Calculated properties

the gas-phase ion-pair formation e⁻ + GaMe2(iPr) → GaMe(iPr)⁺ + CH3⁻ + e⁻ was studied in r2SCAN-D4//ωB97X-D3(BJ) (remark: not checked against measurements), where its 0 K thermochemical limit for the reaction equals 8.93 eV.